rutile WO2 [P42/mnm] / PBEsol / density of states N(E) averaged over approximately E_F ± 0.2 eV 0.291 states/eV per atom
Zn₆HgS₇ [R3m, no. 160] / mTASK / average electron effective mass 0.34 m_e
Cu₃PdMg₂ [R-3m, no. 166], in the Mg₂NiCu₃ lattice / TASK / density of states N(E) averaged over approximately E_F ± 0.2 eV 0.287 states/eV per atom
Be₂BO₃H [R-3c, no. 167], +3% biaxial strain in (0001), no Poisson relaxation / r2SCAN+rVV10 / hole eff. mass (directional harmonic avg.) 1.532 m_e / energy relative to the unstrained structure 21.94 meV per atom / average in-plane normal stress (+ tensile, − compressive) 12.12 GPa
In₅Sb₃S₃ [Pmm2, no. 25] / B1WC / calculated E_gap 0.6 eV
RbClF [I4/mmm, no. 139] / SevenNet-l3i5 (machine-learned potential) / lowest ω_opt(Γ) (< 0 if imaginary) 46.37 cm-1
BiBa₄O₆ [R-3c, no. 167], (10-10)-plane biaxial strain: +1.2% / r2SCAN / calculated E_gap 0.0 eV
NpAs [Fm-3m] / r2SCAN / magnetization M 2.0 μB/atom